r2SCAN+D3(BJ) run on MgY3N(10-10) [R-3c], 3.9 Å slab finished: γ_surf = 1.27 J/m2
PBEsol run on Cs3Tl2GaO6 [C2/m] finished: ΔE_f = -1.19 eV atom⁻¹
r2SCAN run on Ag2Cu7(110) [Immm], 4.2 Å slab finished: average distance from each atom to its closest neighbor = 2.491 Å, slab thickness between the outermost nuclei = 2.167 Å, minimum atomic pair distance r_min = 2.429 Å
PBEsol run on elemental iron (Fe) [R-3m], (0001) surface plane, 7.7 Å slab finished: work function = 5.35 eV [measured: Fe (Im-3m): work function = 4.5 eV (approximate value)]
r2SCAN run on corundum-type V2O3 [R-3c], Fe substituting for V, 1 in 16 finished: DOS near E_F (about ±0.4 eV) = 0.469 states/eV per atom, near-E_F spin polarization = 87.20 %, total magnetization of the cell = 33 μ_B, maximum atom-resolved spin moment = 3.569 μ_B
PBEsol run on La4PdPt3Ge4N4 [I-42m] finished: volume = 17.2 Å³ per atom
r2SCAN run on Mg4La3Sc [P4/mmm] finished: DOS near E_F (about ±0.4 eV) = 1.040 states/eV per atom
optB86b-vdW run on ScMnGe(001) [P4/nmm], 20.2 Å slab finished: DOS near E_F (about ±0.2 eV) = 0.602 states/eV per atom, near-E_F spin polarization = -26.97 %, maximum atom-resolved spin moment = 2.102 μ_B
rVV10 run on MoSSe [Pnnm], two-dimensional structure, 1 ML finished: ΔE_f = -0.69 eV atom⁻¹
r2SCAN run on Sc5SiS4 [I4/m], (110) surface, 11.6 Å film finished: average distance from each atom to its closest neighbor = 2.544 Å, slab thickness between the outermost nuclei = 10.84 Å, minimum atomic pair distance r_min = 2.423 Å
r2SCAN run on MgCu2SiTe4 [I-42m], substitutional gallium on the silicon site, substitution level 1/4 finished: lattice parameter along the a axis = 6.118 Å, c = 11.93 Å, ⟨d⟩ from the doped site to its 4 NNs = 2.624 Å, relative change in volume per atom = 0.453 %
r2SCAN run on Ti3Ir2NiAl3 [P-62m] finished: lattice parameter along the a axis = 7.114 Å, c = 3.019 Å
PBEsol run on CrNi5(10-10) [P-62m], 3.7 Å slab finished: net magnetization = 0.62 μB/atom
r2SCAN+rVV10 run on Mn2Cl2BrI [Cm], neutral Mn interstitial, 24-atom cell (remark: doubtful: the moment doesn't fit the electron count, so bands are partly filled on this k-mesh) finished: total magnetization of the cell = 4.18 μ_B, maximum atom-resolved spin moment = 4.568 μ_B
HSE06 run on LaPtBN [P4/nmm], (100) surface, 5.7 Å film (remark: doubtful: it includes the strain energy of another functional's geometry) finished: γ_surf = 1.67 J/m2
rVV10 run on CoTcCl6 [P-31m] finished: calculated largest E_g near the Fermi energy = 0.252 eV, calculated energy gap between occupied and unoccupied states = 0.252 eV